First-principles data

Calculations on stannite Cu2ZnSiTe4 (space group I-42m) (at 3 GPa) with PBEsol yield a minimum optical phonon frequency ω_min at the Γ point (imaginary modes negative) of 46.41 1/cm.